DFT (PBEsol) gives a (010)-oriented surface of PdPt5Ge3 (palladium platinum germanide) in Amm2 (11.8 Å film) a density of states within about 0.2 eV of the Fermi level of 0.305 states/eV per atom. DFT (PBEsol) predicts that the monoclinic Nb6C5(110) surface in C2/m (4.5 Å film) has a density of states within about 0.2 eV of the Fermi level of 0.731 states/eV per atom. DFT (PBEsol) gives the intermetallic CoRuAl2(110) surface in P4/mmm (4.1 Å film) a density of states within about 0.2 eV of the Fermi level of 1.462 states/eV per atom. r2SCAN meta-GGA predicts that a (110)-oriented surface of vacancy-ordered double perovskite cesium hexachlorotungstate(IV) (3.6 Å film) has a density of states within about 0.2 eV of the Fermi level of 1.741 states/eV per atom. DFT (PBE) predicts that the (001) surface of Ta2NbC3 in I4/mmm (6.7 Å film) has a density of states within about 0.2 eV of the Fermi level of 0.383 states/eV per atom. r2SCAN meta-GGA gives a (100)-oriented surface of NiAl (nickel monoaluminide) in C2/m (21.4 Å film) a density of states within about 0.2 eV of the Fermi level of 0.538 states/eV per atom. DFT (PBEsol) gives TaMoGe2Si2 in C2/m a density of states within about 0.2 eV of the Fermi level of 0.282 states/eV per atom. SCAN gives the rock-salt titanium nitride(001) surface (10.6 Å film) a density of states within about 0.2 eV of the Fermi level of 0.416 states/eV per atom. DFT (PBE) gives the (100) surface of AgInSe2 in P4/nmm (3.9 Å film) a density of states within about 0.2 eV of the Fermi level of 0.228 states/eV per atom. DFT (PBE) gives a (110)-oriented surface of NbMoCr2N2 (niobium molybdenum chromium nitride) in P4mm (4.2 Å film) (remark: doubtful) a density of states within about 0.2 eV of the Fermi level of 0.981 states/eV per atom. PW91 gives the intermetallic NiFe(11-20) surface in R-3m (8.8 Å film) a density of states within about 0.2 eV of the Fermi level of 1.107 states/eV per atom, a spin polarisation near the Fermi level of -63.04 % and a largest spin moment on one atom of 2.923 μB. rVV10 gives the intermetallic RuIr(11-20) surface in P-6m2 (6.8 Å film) a density of states within about 0.2 eV of the Fermi level of 1.499 states/eV per atom. RPBE gives the B11 AgTi(100) surface (5.7 Å film) a density of states within about 0.2 eV of the Fermi level of 1.060 states/eV per atom. DFT (PBE) gives a (100)-oriented surface of YNi2B2C (yttrium nickel borocarbide) in I4/mmm (5.3 Å film) a density of states within about 0.2 eV of the Fermi level of 0.537 states/eV per atom. DFT (PBE) predicts that a (100)-oriented surface of Zr2Si (dizirconium silicide) in I4/mcm (13.1 Å film) has a density of states within about 0.2 eV of the Fermi level of 0.730 states/eV per atom. DFT (PBEsol) gives a (100)-oriented surface of Ni2InSb (nickel indium antimonide) in Pmn21 (3.8 Å film) a density of states within about 0.2 eV of the Fermi level of 0.761 states/eV per atom. DFT (PBEsol) predicts that a thin film exposing the (10-10) face of TiReSi (titanium rhenium silicide) (about 8 Å thick (on the ordered crystal's own axes), with W for the outermost Re) has a density of states within about 0.2 eV of the Fermi level of 0.887 states/eV per atom. r2SCAN+rVV10 predicts that a (010)-oriented surface of FeCoB2 (iron cobalt boride) in Amm2 (5.7 Å film) has a density of states within about 0.2 eV of the Fermi level of 0.564 states/eV per atom, a spin polarisation near the Fermi level of -40.28 % and a largest spin moment on one atom of 2.581 μB. LDA (VWN) gives a nanosheet of ZrCl (zirconium monochloride) in R-3m (2 layers) (remark: doubtful) a density of states within about 0.2 eV of the Fermi level of 0.248 states/eV per atom. WC gives the intermetallic TaW(010) surface in Cmmm (11.5 Å film) a density of states within about 0.2 eV of the Fermi level of 0.810 states/eV per atom. rSCAN gives the B2 CoBe(110) surface (3.6 Å film) a density of states within about 0.2 eV of the Fermi level of 0.727 states/eV per atom, a spin polarisation near the Fermi level of -49.12 % and a largest spin moment on one atom of 1.408 μB. DFT (PBEsol) predicts that a (100)-oriented surface of W2MoSi6 (tungsten molybdenum silicide) in C2/m (7.8 Å film) has a density of states within about 0.2 eV of the Fermi level of 0.574 states/eV per atom. DFT-LDA gives a (100)-oriented surface of Sc3CoC4 (scandium cobalt carbide) in Immm (6.8 Å film) a density of states within about 0.2 eV of the Fermi level of 0.717 states/eV per atom. DFT (PBE) predicts that a (10-11)-oriented surface of NbCo6Ge6 (niobium cobalt germanide) in P6/mmm (7.5 Å film) has a density of states within about 0.2 eV of the Fermi level of 0.768 states/eV per atom. PBE+rVV10L predicts that the L10-ordered GaMn(101) surface (8.7 Å film) has a density of states within about 0.2 eV of the Fermi level of 0.681 states/eV per atom, a spin polarisation near the Fermi level of -29.13 % and a largest spin moment on one atom of 3.090 μB. DFT (PBEsol) gives the MnP-type iridium monosilicide(001) surface (6.3 Å film) a density of states within about 0.2 eV of the Fermi level of 0.474 states/eV per atom. DFT-LDA gives the (010) surface of Ti2NbN3 in Immm (4.3 Å film) a density of states within about 0.2 eV of the Fermi level of 0.592 states/eV per atom. DFT-LDA gives the delta′-dititanium nitride(001) surface (8.9 Å film) a density of states within about 0.2 eV of the Fermi level of 0.547 states/eV per atom. r2SCAN meta-GGA predicts that the intermetallic AgCuNiSn(100) surface in Pmn21 (6.7 Å film) (remark: doubtful) has a density of states within about 0.2 eV of the Fermi level of 0.577 states/eV per atom. DFT (PBEsol) gives the (010) surface of WMo2 in Fmmm (6.7 Å film) a density of states within about 0.2 eV of the Fermi level of 0.902 states/eV per atom. DFT-LDA predicts that a (001)-oriented surface of Co2C (dicobalt carbide) in Pnnm (4.2 Å film) has a density of states within about 0.2 eV of the Fermi level of 1.753 states/eV per atom. r2SCAN meta-GGA gives LaB6 (lanthanum hexaboride) in Pm-3m a density of states within about 0.2 eV of the Fermi level of 0.119 states/eV per atom.